DFT results

When a neutral N vacancy (site 6 of 6) in GaAlB4N6 (Cm) (36-atom cell) is calculated with r2SCAN+D3(BJ)-ATM, the net spin magnetic moment per cell is 1 μ_B and the maximum local spin moment is 0.094 μ_B.